Calculated properties

Crystal	Symmetry	Theory	net spin moment [μ_B/atom]
Nb9Mo7	P4/mmm	r²SCAN	0.00
Pd$_3$Ni$_8$As$_4$	Fm$\bar{3}$m, No. 225	r²SCAN	0.00
Nb$_3$Ta$_5$Na$_3$K$_5$O$_{24}$	P1, No. 1	r²SCAN	0.00
Mg$_2$BaLi$_2$Ge$_2$	R$\bar{3}$m, No. 166	rev-vdW-DF2	0.00
Fe2Ge	P-62m	r²SCAN	1.48
Ni$_5$Si$_3$	P6$_3$/mcm, No. 193	r²SCAN	0.00
InCd$_2$CuS$_4$	I$\bar{4}$2m, No. 121	HSE	0.00
In$_2$CuSc	Cmcm, No. 63	r2SCAN+rVV10	0.00